HSE06 hybrid DFT predicts that La2AuZnSi2 [P-6m2] has a N(E) within ~0.4 eV of EF of 0.544 states/eV per atom.
DFT (PBEsol) predicts that Mg2IrSi2 [P4/mbm] has a N(E) within ~0.2 eV of EF of 0.158 states/eV per atom.
HSE06 hybrid DFT gives In on the Ti site (InTi) in Ag4TiSe4 [I-42m] (1/4 substitution) a calculated max. energy gap near EF of 1.438 eV and a calculated E_gap (HOMO-LUMO) of 0.000 eV.
r2SCAN meta-GGA gives Hf on the Sc site (HfSc) (site 2 of 3) in YSc5N6 [P4/mmm] (1/20 substitution) (remark: doubtful) a substitution energy E_sub of -0.5 eV.